Computed values

At the mBEEF level, a MgSc$_{2}$SnO$_{6}$(10-10) slab [P-3m1] (t$_{film}$ = 11.6 Å) (remark: doubtful: it includes the strain energy of another functional's geometry) shows a surface energy σ of 0.7 J/m².